Calculated properties

* CuGaCl4 (P-42c): r²SCAN+SOC valence spin splitting 0.00 meV, conduction spin splitting 0.00 meV